Crystal  Space group  Theory  Result
Mn4ZrSi2  P42/mnm, no. 136  r2SCAN  net magnetic moment 0.00 μB per atom
CrCu3F8  C2, no. 5  r2SCAN+U  field gradient Vzz (Cr) -2.55 ×10²¹ V/m²; field gradient's asymmetry (Cr) 0.13; quadrupole coupling size (Cr) 9.24 MHz; highest NQR line (Cr) 4.63 MHz
Am4Al6O12Te  I-43m, no. 217  r2SCAN  nearest neighbours (Al–O) 1.75 Å; nearest neighbours (Am–O) 2.46 Å; nearest neighbours (Am–Te) 3.20 Å
Zn9Ni2Y3  Immm, no. 71  r2SCAN  plasma frequency 3.61 eV; rms Fermi velocity 3.68 ×10⁵ m/s; resistivity times mean free path 15.6 ×10⁻¹⁶ Ω m²; lowest plasma frequency 2.93 eV; highest plasma frequency 4.38 eV; resistivity times mean free path along best axis 11.1 ×10⁻¹⁶ Ω m²
MgC2O4  P21/c, no. 14  r2SCAN  hole mass (at 12° from the normal to the bc plane) 1.8 m_e; hole mass (along b) 2.4 m_e; hole mass (at 12° from c) 3.2 m_e
V2TlKO6  C2/c, no. 15  r2SCAN  mean Bader charge (K) 0.89 e; mean Bader charge (Tl) 0.85 e; mean Bader charge (V) 2.24 e; mean Bader charge (O) -1.04 e
InGd3N  Pm-3m, no. 221  r2SCAN  mean Bader charge (Gd) 1.34 e; mean Bader charge (In) -2.11 e; mean Bader charge (N) -1.92 e
IrRh3Zr4  I4/mmm, no. 139  r2SCAN  shear modulus 28.9 GPa; Young's modulus 82.1 GPa; Poisson ratio 0.42; density 10.1 g/cm³; hydrostatic bulk modulus 171 GPa; universal anisotropy index 1.3
Ta2Cr4C3As3  C2/c  r2SCAN  electrons per atom (filled shells, Ta 5d) 3.9; electrons per atom (filled shells, Cr 3d) 5.0; band centre from the Fermi level (filled shells, Cr 3d) -2.72 eV; electrons per atom (filled shells, C 2p) 3.4; band centre from the Fermi level (filled shells, C 2p) -4.44 eV; electrons per atom (filled shells, As 4s) 1.6
Rb2IrF6  P-3m1  r2SCAN  bulk modulus 30 GPa
GaMnCr  I4mm, no. 107  r2SCAN  log moment slope with log volume 0.90; hydrostatic bulk modulus 88.9 GPa
KF6H  C2/m, no. 12  r2SCAN + spin-orbit coupling  valence spin splitting 0.00 meV; valence spin splitting coefficient α 0.00 eV Å; conduction spin splitting 0.00 meV; conduction spin splitting coefficient α 0.00 eV Å
PtIn2  Fm-3m  r2SCAN  reflectance (450 nm) 35 %; reflectance (550 nm) 63 %; reflectance (633 nm) 80 %; reflectance (650 nm) 82 %
BiRbSeS  R3m, no. 160  HSE06  calculated least direct gap 2.31 eV; calculated band gap with spin-orbit coupling 1.30 eV; calculated least direct gap with spin-orbit coupling 1.70 eV
ZrHfS3  C2/m, no. 12  r2SCAN  elastic constant (C44) 55.2 GPa; elastic constant (C55) 63.6 GPa; elastic constant (C66) 57.4 GPa; elastic constant (C15) -25.2 GPa; elastic constant (C25) 24.0 GPa; elastic constant (C35) -2.6 GPa
Cu2NaRb3F9  P-3m1, no. 164  r2SCAN  mean electron effective mass 24.00 electron masses
Mg2GeS4  Pnma, no. 62  r2SCAN  electron mass (along c) 0.52 m_e; electron mass (along b) 0.57 m_e; electron mass (along a) 0.90 m_e
CaNi3C4O12  R32, no. 155  r2SCAN+U  elastic constant (C11) 250 GPa; elastic constant (C12) 123 GPa; elastic constant (C13) 80.0 GPa; elastic constant (C33) 150 GPa; elastic constant (C44) 40.0 GPa; elastic constant (C14) 24.5 GPa
ZnCoFeGe  I-4m2, no. 119  r2SCAN  elastic constant (C11) 261 GPa; elastic constant (C12) 91.0 GPa; elastic constant (C13) 127 GPa; elastic constant (C33) 173 GPa; elastic constant (C44) 77.9 GPa; elastic constant (C66) 76.3 GPa
LaCaPS  R3m, no. 160  r2SCAN+rVV10  energy above hull 77 meV/atom; cohesive energy 5.34 eV/atom; density 3.91 g/cm³
YbBaAsBr  R3m, no. 160  r2SCAN+rVV10  unscreened plasma energy of free electrons 0.96 eV; lowest plasmon 8.20 eV; sunlight absorbed by an opaque piece 79 %; daylight through a 10 nm film 66 %; width of hyperbolic range 0.00 eV; mean interband ε2 from 800 to 2500 nm 3.7
USc2O6  P42/mnm, no. 136  r2SCAN  nearest neighbours (U–O) 2.08 Å; nearest neighbours (Sc–O) 2.10 Å
Ta9VO25  I-4  r2SCAN  electron density of states mass 4.1 m_e; effective density of conduction states at 300 K 2.1e+20 per cm³; distance to the next conduction band 0.19 eV; hole mass 6.7 m_e; hole density of states mass 6.1 m_e; effective density of valence states at 300 K 3.7e+20 per cm³
ZnRb3B5O10  P21/c, no. 14  r2SCAN  electrons per atom (filled shells, Rb 4p) 6.0; band centre from the valence band top (filled shells, Rb 4p) -8.84 eV; electrons per atom (filled shells, Zn 3d) 9.9; band centre from the valence band top (filled shells, Zn 3d) -3.71 eV; electrons per atom (filled shells, B 2p) 1.1; band centre from the valence band top (filled shells, B 2p) -4.80 eV